DFT results

Calculations on MgAuAl₂ (space group #63) with r²SCAN (remark: metallic, and in good metals electrons carry most of the heat) yield a B/G of 2.21, a longitudinal sound velocity of 4.91 km s⁻¹, a shear wave velocity of 2.61 km s⁻¹, an average acoustic velocity of 2.92 km s⁻¹, a Debye temperature θD of 332 K and an amorphous limit of the lattice thermal conductivity of 0.82 W/m·K.
Calculations on FeCo₅Ga₂ (space group #139) with r²SCAN (remark: metallic, and in good metals electrons carry most of the heat) yield a B/G of 1.96, a longitudinal sound velocity of 5.87 km s⁻¹, a shear wave velocity of 3.23 km s⁻¹, an average acoustic velocity of 3.60 km s⁻¹, a Debye temperature θD of 474 K and an amorphous limit of the lattice thermal conductivity of 1.3 W/m·K.